{"formula": "W", "sg": "Im-3m", "case": "W-site S impurity at the screw dislocation (b = 1/2⟨111⟩), slip vector 1/2⟨111⟩, line sense along ⟨111⟩, one defect per 8.2 Å of dislocation length", "xc": "DFT-PBEsol", "distance from S to its nearest atom (in the bulk) [Å]": 2.48, "Löwdin charge of S (in the bulk) [e]": 0.04}
{"formula": "Ir", "sg": "Fm-3m", "case": "interstitial S at the 1/2⟨110⟩ 60° dislocation, Burgers vector 1/2⟨110⟩, line along ⟨110⟩, glide plane (111), one defect per 8.1 Å of line", "xc": "DFT-PBEsol", "distance from S to its nearest atom (at the core) [Å]": 2.2, "Löwdin charge of S (at the core) [e]": 0.24, "distance of its best site from the core's centre [Å]": 5.3, "excess Voronoi volume of its best site in the clean core [%]": 5.9}
{"formula": "GaAs", "sg": "F-43m", "case": "sulfur on the arsenic sublattice at the Ga-core 90° Shockley partial dislocation, Burgers vector 1/6⟨112⟩, line along ⟨110⟩, glide plane (111), core structure: glide set, with the double-period reconstruction, one defect per 16.0 Å of line", "xc": "DFT-r2SCAN", "distance from S to its nearest atom (at the core, charge +1) [Å]": 2.41, "Löwdin charge of S (at the core, charge +1) [e]": -0.11, "distance of its best site from the core's centre (charge +1) [Å]": 4.3, "excess Voronoi volume of its best site in the clean core (charge +1) [%]": -2.8}
{"formula": "Mo", "sg": "Im-3m", "case": "sulfur interstitial at a 71° mixed dislocation with Burgers vector b = 1/2⟨111⟩, b = 1/2⟨111⟩, ξ ∥ ⟨111⟩, (110) glide plane, defect repeated periodically every 8.1 Å along the line", "xc": "DFT-PBEsol", "distance from S to its nearest atom (at the core) [Å]": 2.26, "Löwdin charge of S (at the core) [e]": 0.11, "distance of its best site from the core's centre [Å]": 1.5, "excess Voronoi volume of its best site in the clean core [%]": 6.3}
{"formula": "Al", "sg": "Fm-3m", "case": "Al-site S impurity at the edge dislocation (b = 1/2⟨110⟩), b = 1/2⟨110⟩, ξ ∥ ⟨112⟩, (111) glide plane, defect repeated periodically every 9.8 Å along the line", "xc": "DFT-PBEsol", "distance from S to its nearest atom (in the bulk) [Å]": 2.41, "Löwdin charge of S (in the bulk) [e]": -0.08}